First-principles data

compound, symmetry, system, theory, remark, result
H_i in low-density a-InGaZnO₄ (ρ = 5.24 g/cm³), -, model 1 (168 atoms/cell), r2SCAN, a learned potential made the glass; not checked against measurements, "⟨E⟩ over all O sites minus E of the most stable configuration found, charge state +1 0.87 eV; standard deviation of the energy over all O sites, charge +1 0.33 eV"
the gas-phase reaction Si(nPr)Cl3 + NH3 → Si(nPr)Cl2(NH2) + HCl, -, -, CCSD(T)//PBE0-D3(BJ), -, reaction enthalpy at 298 K 25.7 kJ/mol
pristine TiN(100), -, "C atom (bonded to 2 H and C, and to Ti of the surface; one of 2 alike) of intact adsorbed C2H4, 0.86 nm⁻² coverage", r2SCAN ΔSCF on r2SCAN+rVV10 geometries, not checked against measurements, "binding-energy shift ΔE_B of the C 1s level from that of C bound to 2 H and one C in gaseous C₂H₄ after addition of the adsorbate-free surface's work function φ -3.45 eV; initial-state C 1s CLS vs C bonded to 2 H and C in C₂H₄(g), with the adsorbate-free surface work function Φ added 0.47 eV; final-state contribution ΔE_final to the C 1s BE shift from C bonded to 2 H and C in gaseous C₂H₄ (vacuum-referenced by adding the adsorbate-free surface's work function) -3.92 eV"
antipolar orthorhombic (Pbca) ZrO2 with Si on 6.25% of the cation sites, -, "clamped to the polar phase's (001) plane at -2% biaxial strain, in its own lowest orientation, one quasi-random Zr30Si2O64 cell", r2SCAN+rVV10, -, effective coordination number of Si 4.7; mean Si bond length 1.757 angstrom; effective coordination number of Zr 6.7; mean Zr bond length 2.138 angstrom; effective coordination number of O 3.2; mean O bond length 2.091 angstrom
amorphous indium-zinc oxide (1:2 In:Zn), -, "O atom (bonded to 1 In and 3 Zn; 3.01 Å from the defect) at interstitial H (charge -1; as H on metal; nearest metals Zn at 1.5 Å, In at 2.2 Å, Zn at 2.5 Å, In at 2.6 Å and Zn at 2.8 Å)", LAK on r2SCAN geometries, such values missed their lab check; a learned potential made the glass; usually not the lowest form at this charge; includes a lasting rearrangement of the glass, ¹⁷O quadrupole coupling C_Q (eQV_zz/h) 4.13 MHz
regular Si-O bond near the interface of SiO2 on Si0.75Ge0.25(001) strained to Si, -, "0.6 Å into the Si0.75Ge0.25 from interface 1, total charge 0, reaction: Si-O + H2 → Si-H + H-O", r2SCAN, one path at one site in one model; not checked against measurements, "back-reaction barrier, E_b,rev 0.60 eV"
the gas-phase reaction SiBr4 → SiBr3 + Br, -, -, a collision-limit estimate on ωB97M(2)//PBE0-D3(BJ) with Lindemann falloff, not checked against measurements, "log10 of the upper-bound rate coefficient in s⁻¹ (300 °C, 100 Pa N₂ buffer gas) -17.3"
amorphous Al₂O₃ surface with an OH density of 7.2 nm⁻², -, "Mo(CO)6 adsorbed on a full inhibitor layer of iodoethane (bound by EtI + H* → C2H5* + HI; 4.5 per nm²), less one molecule per cell,, cell footprint 1.11 nm²", r2SCAN+rVV10, one patch of a glass that a learned potential made; the slab has a lower form, "shortest oxygen–hydrogen distance, from the molecule to the surface 2.11 angstrom; precursor Mo height relative to the top of the undisturbed layer (highest heavy atom) 2.1 angstrom; total Bader charge of the adsorbed molecule -0.04 e"
electron-induced heterolytic cleavage of gas-phase Ge(SiH₃) into the Ge cation and the SiH₃ anion, -, -, PBE0-D3(BJ)//ωB97X-D3(BJ), not checked against measurements, minimum energy thermochemically required for the reaction at 0 K 8.87 eV
cubic ScNi₂In, No. 225, r²SCAN geometry, LAK + Boltzmann transport with a constant mean free path, not checked against measurements, "[ρ(B) − ρ(0)]/ρ(0) (orbital, B ⊥ J, mean of three axes, Bλ = 100 T nm) 0.80 %; [ρ(B) − ρ(0)]/ρ(0) (orbital, B ⊥ J, mean of three axes, Bλ = 1000 T nm) 25 %; orbital contribution to the longitudinal magnetoresistance at Bλ = 100 T nm, averaged over x, y and z 0.25 %; orbital contribution to the longitudinal magnetoresistance at Bλ = 1000 T nm, averaged over x, y and z 6.9 %"
OH-terminated amorphous SiO₂ (4.1 OH nm⁻²), -, "etch step (*O)3SiF + NH3(g) → (*O)2SiF(NH2) + *OH (NH3 breaking the Si-O back bond), fourfold-coordinated Si, initially 1.58 Å from F and 1.60/1.61/1.63 Å from its O neighbors, 1.61 Å bond dissociates, 1.45 nm² simulation cell", HSE06-D3(BJ)//r2SCAN+rVV10 with a CCSD(T) cluster correction, "not checked against measurements; one patch of a glass that a learned potential made; one site of one small amorphous model; the reference surface relaxed to a lower form; the surface is metastable, as it has a lower form", pre-reaction adsorption energy (negative = favorable) -0.65 eV; product energy minus the sum of the isolated reactant energies -0.62 eV
N on O's site in amorphous In-Ga-Zn oxide (In:Ga:Zn = 1:1:2), -, "at an O site originally bonded to Ga at 1.88 Å, Zn at 2.02 Å, Zn at 2.07 Å, Zn at 2.08 Å", r2SCAN, "a learned potential made the glass; not checked against measurements, and a related check on crystals missed; a single hole may be bound too weakly; one site in one model; may include the glass's own relaxation; the holes would rather be in the valence band", E_c − ε(+1/0) 1.57 eV; ε(+1/0) − E_v -0.17 eV
the reactant complex of the gas-phase protolysis TaI5 + CH3OH → Ta(CH3O)I4 + HI, -, singlet, PW6B95-D3(BJ)//ωB97X-D3(BJ), not checked against measurements, enthalpy relative to the separated reactants at 298 K -74.5 kJ/mol
aqueous equilibrium [Hf(H2O)8]⁴⁺ ⇌ [Hf(OH)(H2O)7]³⁺ + H⁺, -, -, r2SCAN-D4/SMD//B3LYP-D4 with no outer waters and a literature proton hydration energy, the same calculation in ωB97M-V/SMD missed its lab check; the method's mean absolute error on like measurements is 4.0 log units, −log₁₀ K_a (T = 25 °C) -7.8
"Mo bicrystal (bcc) with O interstitial at its asymmetric Σ27 (1 4̄ 1)/(1̄1 4̄ 5) boundary, 35.4°", -, "site at rank 46 of 87 in descending stability according to a machine-learned interatomic potential, solute atoms per area 0.79 nm⁻²", r2SCAN, not checked against measurements; the solute changed the boundary's structure, "segregation energy, E_seg = E(segregated) − E(most stable site in bulk Mo) -1.68 eV"
ZnO held in the flat h-BN-type structure with 25% cation substitution by magnesium arranged as complete [0001] columns, -, Zn₃₆Mg₁₂O₄₈ cell at its equilibrium lattice parameters, r2SCAN+rVV10, not checked against measurements, "energy difference from the wurtzite phase, E − E_wurtzite 61.1 meV per formula unit"